| crystal | symmetry | system | functional | result |
|---|---|---|---|---|
| Be3Cd3SeTe5 | P3m1, No. 156 | - | DFT (PBEsol) | hole mass (harmonic mean over directions) 0.319 m_e; shear modulus (Hill average) 21.37 GPa; Young's modulus (Hill average) 56.05 GPa; elastic constant C11 74.39 GPa; elastic constant C12 32.85 GPa |
| Ti2NbWC3 | Cm, No. 8 | -1.2% biaxial strain in the (001) plane | DFT (PBEsol) | energy relative to the unstrained cell 5.075 meV/atom; mean in-plane stress, positive in tension -6.084 GPa |